With r2SCAN, we obtain for an O atom (bonded to 1 In and 2 Ga; to 2 In and 2 Ga without the defect; 3.33 Å from the defect) at interstitial H (charge -1; as a hydroxyl; nearest metals In at 2.6 Å, In at 2.8 Å, Ga at 2.9 Å, Ga at 3.0 Å and Ga at 3.4 Å) in a-In-Ga-O (cation ratio In:Ga = 1:2) (remark: such values missed their lab check; a learned potential made the glass; metals trap two of the electrons, and in HSE06 such forms are almost never as stable as charge +1; the sign means little, as η is near 1) a C_Q(¹⁷O) of -3.84 MHz and an EFG asymmetry parameter η of 0.96.